Computed values

bare GaAs(110), As atom (bonded to 3 H, and to Ga of the surface) of intact adsorbed AsH3, coverage 0.74 per nm² by HSE06 ΔSCF on r2SCAN+rVV10 geometries (remark: not checked against measurements) → EB(As 3d5/2) − EB(As 3d5/2 of As bonded to 3 H in gas-phase AsH3) -0.78 eV